{"formula": "amorphous InGaZnO4", "case": "Zn atom (bonded to 4 O; 3.95 Å from the defect) at interstitial H (charge +1; as a hydroxyl; nearest metals Ga at 2.4 Å, In at 2.6 Å, Ga at 2.8 Å, Ga at 2.9 Å and Zn at 3.0 Å)", "xc": "LAK on r²SCAN geometries", "remark": "such values missed their lab check; a learned potential made the glass; includes a lasting rearrangement of the glass", "⁶⁷Zn NMR quadrupolar coupling parameter C_Q [MHz]": -22.7}